Computed values

[MACE-MPA-0 (machine-learned potential)] Zn4Ge4Te3Se (space group #156) (remark: doubtful: the cell and its end members may not have kept one structure): energy of mixing from ZnGeTe and ZnGeSe in the P3m1 structure = 2.800 meV/atom